Simulation summary

Crystal, Symmetry, System, Theory, Volume [A^3/atom]
monoclinic Pb2Sn2SeSTe2, Pm, -0.5% biaxial strain in the (001) plane, DFT (PBE), 30.9